Within DFT-LDA, ScTiVIr2 in I-4m2 is found to have an atomic volume of 17.0 A^3/atom.